Simulation summary

formula  system  method  remark  barrier height ΔE‡ referenced to the adsorbed reactant state [eV]  ΔE‡ relative to separated reactants [eV]  ΔE‡_rev (adsorbed products → TS) [eV]  overall energy barrier including desorption (largest rise from any state to a subsequent one) [eV]
NH2-terminated α-cristobalite SiO2(101) (4.9 groups per nm²)  reaction N-H* + BCl3 → N-BCl2* + HCl (first ligand exchange), 1.63 nm² surface cell  HSE06-D3(BJ)//r²SCAN+rVV10 with a ωB97M-V cluster correction  r2SCAN+rVV10 missed its lab check on barriers; the surface is metastable, as it has a lower form  0.75  -0.93  0.18  0.99